Simulation summary

* amorphous indium gallium zinc oxide with an atomic ratio of In:Ga:Zn = 3:2:1, O atom (bonded to 3 In and 1 Zn; 3.19 Å from the defect) at an O vacancy (charge +2; the missing O was bonded to 4 In; nearest metals In at 2.3 Å, In at 2.5 Å, In at 2.6 Å, In at 2.9 Å and In at 3.2 Å): LAK on r2SCAN geometries (remark: such values missed their lab check; a learned potential made the glass; the sign means little, as η is near 1) ¹⁷O quadrupolar coupling constant C_Q -2.36 MHz